When La4CuIn (P4/mmm) is calculated with DFT (PBEsol), the lowest optical phonon at the zone centre (negative if imaginary) is 30.88 cm⁻¹.
When orthorhombic In$_{5}$As$_{2}$Sb$_{3}$ (Imm2) (-4.5% (001) biaxial strain) is calculated with PET-OMat-S (machine-learned potential), the lowest optical phonon at the zone centre (negative if imaginary) is 29.77 cm⁻¹.
When SrHg2As2 (R-3m) is calculated with optB88-vdW (remark: without LO-TO splitting), the highest zone-center phonon is 149 cm-1.
When monoclinic Sc$_{4}$PTe$_{4}$ (C2/m) is calculated with DFT (PBEsol), the formation energy is -1.33 eV/atom.
We ran BEEF-vdW on tetragonal BaZn intermetallic (P4/mmm) and found that its density of states within about 0.4 eV of the Fermi level is 0.884 states/eV per atom and its energy relative to the CsCl type structure is -0.92 meV/atom.
We ran vdW-DF3-opt2 on tetragonal yttrium tantalum germanide YTaGe (P4/nmm) and found that its volume is 20.7 Å³/atom.
When AlNbO4 (F-43m) is calculated with AM05, the mean electronic relative permittivity is 2.319, the long-wavelength refractive index (mean over directions) is 1.523 and the birefringence (extraordinary less ordinary index) is 0.000.
We ran r2SCAN+SOC on tetragonal WPt$_{2}$Cu intermetallic (P4/mmm) (-1.5% (100) biaxial strain) and found that its density of states within about 0.2 eV of the Fermi level is 0.414 states/eV per atom, its mean Fermi velocity is 5.539 10⁵ m/s, its energy relative to the unstrained cell is 9.106 meV/atom and its mean in-plane stress, positive in tension is -7.028 GPa.